a-(SiO2)0.693(B2O3)0.307
functional: r2SCAN with HSE06's shift
remark: a learned potential made the glass
calculated Tauc band gap: 8.39 eV
refractive index n at λ = 633 nm: 1.455